Calculated properties

Formula & Symmetry & System & Theory & Remark & Specific surface energy [J m⁻²] \\
\hline
(001) CaInF6 surface & No. 225 & film thickness 8.6 Å & vdW-DF3-opt1 & doubtful: it includes the strain energy of another functional's geometry & 0.32 \\
Sc6In2O & Fm-3m & (111) surface, 15.4 Å film & LDA & doubtful: it includes the strain energy of another functional's geometry & 1.49 \\
(101) Lu2Cu2In surface & No. 127 & film thickness 9.8 Å & r²SCAN & - & 1.46 \\
(11-20) Ru2Co2NiAl5 surface & No. 166 & film thickness 6.1 Å & r²SCAN & - & 2.41 \\
(110) Ru2NiCu surface & No. 123 & film thickness 9.0 Å & vdW-DF3-opt2 & doubtful: it includes the strain energy of another functional's geometry & 2.74 \\
(11-20) Sr4HgPb2 surface & No. 166 & film thickness 8.5 Å & HSE12 & doubtful: it includes the strain energy of another functional's geometry & 0.57 \\
(001) Zr3Sn surface & No. 63 & film thickness 10.3 Å & GGA-PBEsol & - & 1.61 \\
(10-10) Nb4V2Mo3 surface & No. 164 & film thickness 15.5 Å & HISS & doubtful: it includes the strain energy of another functional's geometry & 3.00 \\
(100) BaMnAs2O8 surface & No. 12 & film thickness 8.1 Å & PET-OMat-S (machine-learned potential) & not the ground state & 1.24 \\
SrMg2Rh & Cmcm & (001) surface, 8.0 Å film & r²SCAN & - & 0.79 \\
HfO2 (hafnium dioxide) & No. 12 & (001) surface plane, film thickness 8.1 Å & MACE-MPA-0+D3(BJ) (machine-learned potential) & - & 1.42 \\
Au6Ag2Ge & Cmmm & (010) surface, 14.1 Å film & LDA & doubtful: it includes the strain energy of another functional's geometry & 1.41 \\
MgNbPt2 & P4/mmm & (110) surface, 10.1 Å film & MS-PBEl & doubtful: it includes the strain energy of another functional's geometry & 2.07 \\
(100) Ca2MgPd2 surface & No. 71 & film thickness 10.8 Å & SevenNet-0 (machine-learned potential) & - & 0.75 \\
W2Mo & I4/mmm & (100) surface, 11.0 Å film & HSE03 & doubtful: it includes the strain energy of another functional's geometry & 4.28 \\
Ra2PdO3 & Immm & (001) surface, 20.2 Å film & rMS-RPBEl & doubtful: it includes the strain energy of another functional's geometry & 0.23 \\
(110) VMn2Zn surface & No. 123 & film thickness 8.2 Å & SevenNet-l3i5 (machine-learned potential) & - & 2.00 \\
(100) Ti4N3 surface & No. 139 & film thickness 10.4 Å & r²SCAN+D3(BJ) & - & 2.10 \\
LaZnSi & I-4m2 & (100) surface, 8.5 Å film & GGA-PBEsol & - & 1.38 \\
(010) Cd5ZnO6 surface & No. 12 & film thickness 9.8 Å & r²SCAN+D3(BJ)-ATM & - & 1.52 \\
(101) Ti5Ru4Zn surface & No. 123 & film thickness 9.0 Å & HISS & doubtful: it includes the strain energy of another functional's geometry & 3.05 \\
(100) PbSn2Te3 surface & No. 71 & film thickness 6.7 Å & r²SCAN & - & 0.42 \\
BaWO4 (barium tungsten oxide) & No. 11 & (001) surface plane, film thickness 14.6 Å & SOGGA & doubtful: it includes the strain energy of another functional's geometry & 0.38 \\
(10-10) La6AlTe2 surface & No. 189 & film thickness 22.4 Å & HISS & doubtful: it includes the strain energy of another functional's geometry & 0.57 \\
(110) SrAuAs surface & No. 109 & film thickness 7.7 Å & HSE & doubtful: it includes the strain energy of another functional's geometry & 0.57 \\
(10-10) WRh5 surface & No. 189 & film thickness 12.2 Å & r²SCAN & - & 2.81 \\
(100) ScPt2Zn surface & No. 119 & film thickness 7.6 Å & GGA-PBEsol & - & 1.90 \\
(010) CrGa2Sb2 surface & No. 72 & film thickness 11.7 Å & PET-OMat-S (machine-learned potential) & - & 0.22 \\
(010) FeAuSb4 surface & No. 14 & film thickness 9.6 Å & MACE-MPA-0 (machine-learned potential) & - & 0.51 \\
(101) TiCo5Al4 surface & No. 123 & film thickness 5.6 Å & GGA-PBEsol & - & 2.96 \\
(100) CoPt2Cu surface & No. 139 & film thickness 5.7 Å & vdW-DF-C09 & doubtful: it includes the strain energy of another functional's geometry & 2.79 \\
(10-11) Ta5Nb2Ni6 surface & No. 166 & film thickness 8.3 Å & PET-OMat-S (machine-learned potential) & - & 2.61 \\